Computed values

With sX-LDA, we obtain for double perovskite Ba2NiMoO6 a photon energy at which the absorption coefficient reaches 10 μm⁻¹ of 3.965 eV, a reflectance at 589 nm of 16.99 %, an index of refraction at 589 nm of 2.402, a k at 589 nm of 0.000, an index of refraction at 193 nm of 1.488 and a k at 193 nm of 0.804.
Calculations on CoPt7 (space group I4/mmm) with DFT (PBEsol) yield a V/N of 14.5 Å3/atom.
With DFT (PBEsol), we obtain for ordered LaFeSi0.5Ge1.5 (space group P1) a N(E) within ~0.4 eV of E_F of 0.596 states/eV per atom and an energy per atom referenced to the Pm atomic arrangement of 31.97 meV per atom.
Calculations on ErNiO2 (space group R-3m) with HSE06 hybrid DFT (remark: not the ground state) yield a maximum site-projected spin moment of 2.949 Bohr magnetons.
With r2SCAN meta-GGA, we obtain for Mo3Co2Cu3 (space group R32) (remark: doubtful: a missing or small moment may come from starting with too little spin, or none) a V/N of 13.0 Å3/atom.
Calculations on Y2AuCd (space group Fm-3m) with DFT (PBEsol) yield a lowest q = 0 optical phonon frequency ν_opt (minus sign if imaginary) of 47.29 cm^-1.
With PET-OMat-S (machine-learned potential), we obtain for LaAuZnAs2 (space group P3m1) (remark: without LO-TO splitting) a highest phonon wavenumber at q = 0 (without LO–TO splitting) of 184 cm^-1.
Calculations on CoPt4Ni3 (space group I4/mmm) (pressurized to 4.5 GPa) with TPSS yield a V/N of 12.9 Å3/atom.
Calculations on WMoIrCu (space group Pmm2) (pressurized to 5 GPa) with r2SCAN meta-GGA yield a distance from Ir to its farthest first-shell neighbor of 2.823 Å and a volume change of -1.656 %.
With DFT (PBEsol), we obtain for Pb3Cd2S3Te2 (space group R3m) (+3% uniaxial strain along [1-100], other dimensions held) an orientationally averaged effective hole mass (harmonic average) of 0.454 m0, a strain energy of 5.298 meV per atom and a uniaxial tensile stress (negative in compression) of 2.165 GPa.
With rSCAN, we obtain for Ca2PtO4 (space group Cmmm) (pressurized to 12 GPa) a computed band gap of 1.74 eV.
Calculations on YNi4Cd (space group F-43m) (+1% biaxial strain in the (001) plane) with HSE06 hybrid DFT yield a computed band gap of 0.00 eV.
With SOGGA, we obtain for Cd4Zn2S3Te3 (space group P3m1) a C44 of 14.11 GPa, a Poisson's ratio (Voigt–Reuss–Hill average) of 0.354, a longitudinal wave speed c_L in a polycrystal of 3.787 km s⁻¹, a polycrystalline transverse sound velocity of 1.801 km s⁻¹ and a Debye temperature (elastic) of 201.2 K.
With r2SCAN meta-GGA, we obtain for 2H-LiTaS2 (uniaxial [1-100] strain of -1.5%) a computed smallest valence-to-conduction band gap at the same k-point of 1.742 eV.
With rSCAN, we obtain for MgLa3Ru (space group Pm-3m) (same cell size and shape as MgLa3Fe) a N(E) within ~0.2 eV of E_F of 0.947 states/eV per atom.
Calculations on Pb7Bi2 (space group P-31m) (ε_biax = -0.8% in the (0001) plane) with HSE06 hybrid DFT (remark: doubtful: the k-mesh, or the interpolation on it, may be too coarse) yield a N(E) within ~0.2 eV of E_F of 0.557 states/eV per atom, a strain energy of 1.327 meV per atom and an average in-plane stress (tensile positive) of -0.743 GPa.
With PET-MAD-S 1.6+D3(BJ) (machine-learned potential), we obtain for C4H5NO4S (space group P-1) (+2% biaxial strain in the (100) plane, other dimensions held) a strain energy of 0.628 meV per atom and an average in-plane stress (tensile positive) of 0.464 GPa.
With DFT-LDA, we obtain for U2Co3Si (space group P6_3/mmc) (ε_biax = +2.4% in the (0001) plane) a magnetization M of 0.00 μ_B/atom.
Calculations on WRh (space group Amm2) (same cell size and shape as CrRh) with PBEsol+DMFT yield a largest persistent d-electron local moment in the paramagnet of 0.040 Bohr magnetons, a largest unscreened (instantaneous) d-shell local moment of 1.260 Bohr magnetons and a QP mass enhancement of 1.031.
Calculations on Rh8Co (space group I4/mmm) (pressurized to 8 GPa) with DFT (PBEsol) yield a lattice constant a of 7.897 Å, a lattice constant c of 3.720 Å, a density of 12.63 g/cc, a mean distance to the closest neighbouring atom of 2.608 Å, a shortest bond length from Co to its first coordination sphere of 2.614 Å and a distance from Co to its farthest first-shell neighbor of 2.616 Å.
With MACE-MPA-0 (machine-learned potential), we obtain for Lu2TiNbO7 (space group Cm) a Hill shear modulus of 34.37 GPa, a Young's modulus (Voigt–Reuss–Hill average) of 92.31 GPa, a Poisson's ratio (Voigt–Reuss–Hill average) of 0.343, a longitudinal wave speed c_L in a polycrystal of 4.879 km s⁻¹, a polycrystalline transverse sound velocity of 2.385 km s⁻¹ and a Debye temperature (elastic) of 323.0 K.
With DFT (PBEsol), we obtain for FeNiSn (space group F-43m) a ΔH_f of 0.05 eV/atom.
Calculations on CaPtO3 (space group P6_3mc) with evGW0@r2SCAN yield a computed band gap of 3.99 eV.
Calculations on Cd2PbS3 (space group I4/mmm) with r2SCAN meta-GGA yield a density of 6.489 g/cc, a mean distance to the closest neighbouring atom of 2.693 Å, a lattice constant a of 4.034 Å, a lattice constant c of 16.61 Å and an average Pb-site bond length (6 nearest neighbors) of 2.863 Å.
With vdW-DF-cx, we obtain for Sr3Ag2Zn2P4 (space group P-3m1) (ε_biax = +2.4% in the (10-10) plane) a computed band gap of 0.00 eV.
Calculations on Mg5CrNi2O8 (space group P4/mmm) with r2SCAN meta-GGA yield a C13 of 109.4 GPa, a C33 of 346.6 GPa, a C44 of 119.2 GPa, a Poisson's ratio (Voigt–Reuss–Hill average) of 0.261, a longitudinal wave speed c_L in a polycrystal of 8.276 km s⁻¹ and a polycrystalline transverse sound velocity of 4.710 km s⁻¹.
With HSE06+D3, we obtain for LiYI4 (space group C2/m) an energy per atom referenced to the P2/m atomic arrangement of 40.17 meV per atom.
Calculations on CO2 (space group R-3m) (at 1 GPa) with DD-PBE0 yield a computed smallest valence-to-conduction band gap at the same k-point of 12.75 eV.
Calculations on AlO2 (space group P-1) with r2SCAN+D3(BJ) yield a bulk elastic modulus of 57 GPa.
Calculations on LaPtAs (space group I4_1md) with r2SCAN meta-GGA yield a bulk elastic modulus of 114 GPa.
Calculations on Sc3As2Se (space group P-3m1) (uniaxial [11-20] strain of +1.5%) with MVS yield a N(E) within ~0.2 eV of E_F of 0.280 states/eV per atom.
Calculations on Pb5HgSe3Te3 (space group P3m1) with HSE06 hybrid DFT yield a computed smallest valence-to-conduction band gap at the same k-point of 1.053 eV.